r²SCAN predicts that tetragonal WFe5Al4 (101) (space group P4/mmm) (5.6 Å film) (remark: doubtful: the reference from which the result counts may be unsound) has a surface energy of 2.2 J/m2. HSEsol gives cubic SnCoGe (110) (space group F-43m) (10.4 Å film) (remark: doubtful: it includes the strain energy of another functional's geometry) a surface energy of 1.3 J/m2. HSE03+SOC gives the (001) surface of BaIrIn2 (space group Cmcm) (4.0 Å film) (remark: doubtful: it includes the strain energy of another functional's geometry) a surface energy of 0.8 J/m2. r²SCAN+SOC gives the (11-20) surface of TiZnGa (space group P-6m2) (8.4 Å film) a surface energy of 1.5 J/m2. PET-OMAD-S (machine-learned potential) gives the (10-10) surface of Sc2AuAl3 (space group P63/mmc) (4.6 Å film) a surface energy of 1.4 J/m2. r²SCAN gives hexagonal NbCoP (10-10) (space group P-62m) (5.2 Å film) a surface energy of 2.7 J/m2. r²SCAN predicts that tetragonal BaAgBi (100) (space group P4/nmm) (7.5 Å film) has a surface energy of 0.6 J/m2. r²SCAN+SOC predicts that orthorhombic SrPtZn (010) (space group Pnma) (6.7 Å film) has a surface energy of 0.9 J/m2. r²SCAN gives the (001) surface of LaAuZn2 (space group Cmcm) (13.5 Å film) a surface energy of 1.1 J/m2. HSE predicts that the (100) surface of SrMnSb2 (space group P4/nmm) (8.7 Å film) (remark: not the ground state; doubtful: it includes the strain energy of another functional's geometry) has a surface energy of 0.9 J/m2. LDA gives scheelite ScVO4 (001) (13.2 Å film) (remark: doubtful: it includes the strain energy of another functional's geometry) a surface energy of 0.9 J/m2. r²SCAN gives tetragonal La4HfAs5 (100) (space group I4) (4.7 Å film) a surface energy of 1.1 J/m2. HSE predicts that the (110) surface of Sr2Ca2Mg (space group I4/mmm) (8.8 Å film) (remark: doubtful: it includes the strain energy of another functional's geometry) has a surface energy of 0.4 J/m2. GGA-PBEsol gives the (010) surface of BaIr2Sn2 (space group Fddd) (11.5 Å film) a surface energy of 1.1 J/m2. LDA predicts that hexagonal Ir3Zn (11-20) (space group P-6m2) (4.1 Å film) (remark: doubtful: it includes the strain energy of another functional's geometry) has a surface energy of 3.4 J/m2. r²SCAN+SOC gives cubic Mg2RhAu (110) (space group Fm-3m) (8.9 Å film) a surface energy of 1.2 J/m2. HSE predicts that cubic CmO2 (110) (space group Fm-3m) (9.5 Å film) (remark: doubtful: it includes the strain energy of another functional's geometry) has a surface energy of 1.0 J/m2. BLYP gives the (010) surface of YSbS3 (space group P21/m) (12.2 Å film) (remark: doubtful: it includes the strain energy of another functional's geometry) a surface energy of 0.2 J/m2. r²SCAN+D3(BJ)-ATM gives the (100) surface of Zr2InAl (space group I-4m2) (8.3 Å film) a surface energy of 1.9 J/m2. r²SCAN gives hexagonal Ti2TaZn6 (10-10) (space group P6/mmm) (18.9 Å film) a surface energy of 1.8 J/m2. HSE12s predicts that trigonal RaPbTeO6 (11-20) (space group P312) (8.3 Å film) (remark: doubtful: it includes the strain energy of another functional's geometry) has a surface energy of 0.9 J/m2. GGA-PBEsol gives tetragonal Ti2Fe (110) (space group I4/mmm) (8.3 Å film) a surface energy of 2.1 J/m2. r²SCAN gives the (110) surface of Ba2YMoO6 (space group Fm-3m) (8.8 Å film) a surface energy of 1.3 J/m2. BEEF-vdW gives tetragonal In2SbSe (110) (space group P4/mmm) (5.9 Å film) (remark: doubtful: it includes the strain energy of another functional's geometry) a surface energy of 0.2 J/m2.